Simulation summary

gas-phase reaction ZnI2 + HF → ZnFI + HI | r²SCAN-D4//PBE0-D3(BJ) (remark: not checked against measurements) | reaction enthalpy at 298 K 77.2 kJ/mol